Calculated properties

The (001) surface of Pt5SiSb (P4/mmm) was studied in DFT (r2SCAN), where its specific surface energy equals 1.22 J m⁻².